{"compound": "Ti₂PdSb", "space_group": "#123", "method": "DFT-r2SCAN", "partial DOS of Ti 3d states at EF per eV and Ti atom": 0.58, "partial DOS of Pd 4d states at EF per eV and Pd atom": 0.14, "partial DOS of Sb 5s states at EF per eV and Sb atom": 0.009, "partial DOS of Sb 5p states at EF per eV and Sb atom": 0.074}